First-principles data

When cleavage through a sheet of interstitial H in the (0001) plane of SiC [P63mc] (4H polytype, 6.1 H per nm² or 1 per 2 primitive cells of the plane, neutral cell, cut between atomic planes 1.89 Å apart, with Si outermost on one side and C on the other) is calculated with PBEsol on rescaled r2SCAN geometries (remark: not checked against measurements; may depend on the slab's thickness), the segregation energy per H atom from the bulk to the relaxed fracture surface (negative for an embrittler) is -4.77 eV, the relative change in relaxed work of separation with respect to the pure crystal is -62.8 % and the relaxed cleavage energy (sum over both faces) is 2.75 J m⁻².

We ran RPBE on rescaled r2SCAN geometries on decohesion at a (0001) layer of interstitial hydrogen atoms in ruthenium [P6₃/mmc] (5.26 H per nm² or 1 per 3 primitive cells of the plane, neutral cell, cut between atomic planes 2.13 Å apart) and found that its segregation energy per H atom from the bulk to the relaxed fracture surface (negative for an embrittler) is -0.96 eV and its relative change in relaxed work of separation with respect to the pure crystal is -16.3 %.